Computed values

Calculations on a neutral Al-on-P antisite (site 2 of 2) in Al4PAs3 (space group Cm) (32-atom cell, from the pure elements) with MACE-MPA-0 (machine-learned potential) yield a formation energy of 2.84 eV. With PBEsol, we obtain for monoclinic Si4TaW(100) surface (space group C2/m) (film thickness 12.0 Å) a mean distance to the nearest neighbour of 2.576 Å, a distance between the film's outermost nuclei of 10.41 Å and a shortest distance between two atoms of 2.538 Å. With r2SCAN, we obtain for a neutral nitrogen monovacancy (V_N) (site 8 of 8) in monoclinic Ge2N8Si3Sn (space group Pm) (28-site supercell) a calculated widest gap near the Fermi level of 1.719 eV and a calculated gap between filled and empty levels of 0.000 eV. With PBE, we obtain for trigonal CaZrO3 (calcium zirconium trioxide) (space group P3m1) (remark: without LO-TO splitting) a highest zone-center phonon of 612 cm-1. With PBEsol, we obtain for δ′-niobium(III) nitride (space group P6_3/mmc) a lattice constant a of 2.958 Å, a lattice constant c of 5.511 Å, a density of 8.499 g/cm³, a mean distance to the nearest neighbour of 2.195 Å and a shortest distance between two atoms of 2.195 Å. Measurements on it find a = 2.97, c = 5.55 Å (δ'). Measurements on NbN (fcc, Fm-3m) find a density of 8.4 g/cm³ (298 K). With r2SCAN+rVV10, we obtain for GeSn3O8 (space group Immm) a calculated widest gap near the Fermi level of 1.637 eV and a calculated gap between filled and empty levels of 1.637 eV. With PBE0@PBE, we obtain for the (110) surface of ZnO (space group F-43m) (8.0 Å film) a calculated smallest direct gap of 3.632 eV. When bulk ZnO (zinc blende, F-43m) is measured, the band gap is 3.27 eV. Calculations on orthorhombic GeSc2SeTe3(010) surface (space group Imm2) (film thickness 8.7 Å) with PBE yield an electron affinity of 4.15 eV. Calculations on trigonal MoN2Ti (space group P-3m1) with MACE-MPA-0 (machine-learned potential) yield a volume of 9.9 Å³/atom. Calculations on a neutral In-on-Sc antisite (site 2 of 3) in Sc5InN6 (space group P2/m) (24-atom cell) with rev-vdW-DF2 yield a calculated widest gap near the Fermi level of 0.994 eV and a calculated gap between filled and empty levels of 0.994 eV. With SevenNet-l3i5 (machine-learned potential), we obtain for a neutral hydrogen monovacancy (V_H) in tetragonal F2H2KRb3 (space group I4/mmm) (relative to the pure elements, supercell of 32 atoms) a formation energy of 0.10 eV. With PBEsol, we obtain for the (100) surface of Mn2SiGe (space group P21) (13.7 Å film) a surface energy of 1.89 J/m2. With MACE-MPA-0 (machine-learned potential), we obtain for tellurium on the bromine site (Te_Br) (site 2 of 2) in monoclinic SbBr3 (antimony(III) bromide) (space group C2/m) (sublattice concentration 1/24) (remark: doubtful: it includes the strain energy of another functional's geometry) a substitution energy of 1.42 eV. With PBEsol, we obtain for In2GaAlSe6 (space group R3) a formation energy of -0.53 eV/atom. Calculations on a neutral S-on-Te antisite in TeSO6 (space group R-3) (32-atom cell, from the pure elements) with MACE-MPA-0 (machine-learned potential) yield a formation energy of -0.68 eV. Calculations on tetragonal IrRu(110) surface (space group P4/mmm) (film thickness 9.6 Å) with PBE yield a mean distance to the nearest neighbour of 2.647 Å, a distance between the film's outermost nuclei of 7.528 Å and a shortest distance between two atoms of 2.624 Å. Calculations on rock-salt titanium(III) nitride(001) surface (film thickness 4.2 Å) with PBE yield a density of states within about 0.2 eV of the Fermi level of 0.551 states/eV per atom. Calculations on ZrSi2-type hafnium disilicide(001) surface (film thickness 7.3 Å) with PBE (remark: doubtful: it includes the strain energy of another functional's geometry) yield a surface energy of 1.56 J/m2. Calculations on neutral indium on the gallium site (In_Ga) in orthorhombic AlGaInSb3 (space group Imm2) (30-site supercell) with PBEsol yield a mean outward shift of the defect site's first shell of neighbours of 0.135 Å and a largest shift of a host atom of 0.142 Å. With PBE, we obtain for a (111) film of NbIr3 (about 9 Å thick) a work function of 5.19 eV. Calculations on monoclinic BaCClNS(010) surface (space group P2_1/m) (film thickness 6.9 Å) with optB86b-vdW yield an electron affinity of 1.87 eV. With LDA, we obtain for an ultrathin sheet of monoclinic HfS2Se2Sn (space group Pm) (1L nanosheet) a calculated band gap of 0.00 eV. Calculations on orthorhombic Hf3O8W (space group C222) with r2SCAN (remark: doubtful: it includes the strain energy of another functional's geometry) yield a formation energy of -3.25 eV/atom. With PBEsol, we obtain for orthorhombic CoGeNiSi (space group Pmc2_1) a density of states within about 0.2 eV of the Fermi level of 0.353 states/eV per atom.